4H-carborundum in P6<sub>3</sub>mc, Ni interstitial, 4H structure, +1 charge state, spin moment 1 μB, carrier scattering excluded, n<sub>def</sub> = 1×10²⁰ cm⁻³
functional: PBEsol (partly with r2SCAN force constants) + T-matrix and Boltzmann transport
remark: the same calculation in r2SCAN missed its lab check on dopants that give free carriers; the defect's scattering is probably a little low; leaves out scattering by the defect's spin or reorientation; rough, as its electronic state depends on the k-points; sensitive to a small gap between the defect's levels
in-plane (⊥ c) lattice thermal conductivity at 300 K: 174 W/m-K
lattice thermal conductivity along the c axis at 300 K: 155 W/m-K

surface reaction SiH<sub>2</sub>OCH(CH<sub>3</sub>)<sub>2</sub>* → CH<sub>3</sub>CH(CH<sub>3</sub>)O* + SiH<sub>2</sub>* on C54 TiSi<sub>2</sub>(131) (Si/Ti termination, a < b < c setting)
functional: optB88-vdW//rev-vdW-DF2
remark: the same calculation in rev-vdW-DF2 missed its lab check
E<sub>a</sub> from the adsorbed reactant: 0.22 eV

Pt(MeCp)Me3 adsorbed on Si(100)-(2×1), with one NH2 and one H on each dimer, and every NH2 on the same side of the row, coverage 0.85 per nm², intact
functional: ωB97M-V//r2SCAN+rVV10
remark: not checked against measurements
E<sub>ads</sub> (negative for stable adsorption): -0.76 eV

Mo segregant at the coincidence interface between Ir(111) and β-Si<sub>3</sub>N<sub>4</sub>(0001), Γ = 1/1.60 atoms/nm², 25:3 interface supercell, twisted by 30°, Si<sub>3</sub>N<sub>4</sub> lattice strained 3.2% and 3.2%
functional: DFT (PBEsol)
remark: the same calculation in r2SCAN missed its lab check; an idealized interface, with no sites tried inside the Si3N4; the fracture surfaces are metastable
Rice-Wang change in work of separation per solute atom, solute on the Ir fracture surface (negative if embrittling): 0.04 eV

H loss from Mo(N(CH<sub>3</sub>)<sub>2</sub>)4* to give Mo(CH<sub>3</sub>NCH<sub>2</sub>)(N(CH<sub>3</sub>)<sub>2</sub>)3* and H* on Mo(110) in the presence of 14.3 Zn adatoms per nm², lateral cell area: 1.75 nm²
functional: harmonic transition-state theory on r2SCAN+rVV10//rev-vdW-DF2
remark: the same calculation in rev-vdW-DF2 missed its lab check on clean surfaces' barriers; the barrier may be too high, as the path starts above the reactants' lowest state; may be too fast, as any rise to the separated fragments isn't counted
log10 k<sub>fwd</sub> (s⁻¹) at 200 °C: 0.3
log10 k<sub>fwd</sub> (s⁻¹) at 300 °C: 2.0
log10 k<sub>fwd</sub> (s⁻¹) at 400 °C: 3.2
base-10 logarithm of the reactive sticking coefficient at 300 °C: -6.5

cubic tantalum(IV) carbide in Fm-3m, I interstitial, most stable configuration, I on the site of a displaced C atom, 6 Ta and 12 C neighboring I, host C left off lattice positions, relative to I2 gas
functional: RPBE on rescaled r2SCAN geometries
remark: not checked against measurements; the small cell strains the interstitial, raising its energy
heat of solution without zero-point correction: 14.03 eV
impurity solution energy after r2SCAN zero-point correction: 14.07 eV

(CH3)2NNH2 on NH-precovered Ru(0001) (9.8 NH/nm²), 1.02 nm² cell
functional: RPBE//rev-vdW-DF2
remark: the same calculation in rev-vdW-DF2 missed its lab check on clean surfaces
adsorption energy (negative values indicate binding): 0.02 eV

alpha-aluminum(III) oxide, substitutional As impurity at the Al site, net spin moment: 1 μB for charge -3, 0 μB for charge -4, metastable defect configuration for charge -4
functional: DD-r2SCAN
remark: one charge is never the lowest (negative U); an unsure charge correction; such values missed their lab check
PL FWHM (0 K, hole capture, initial charge -4): 0.71 eV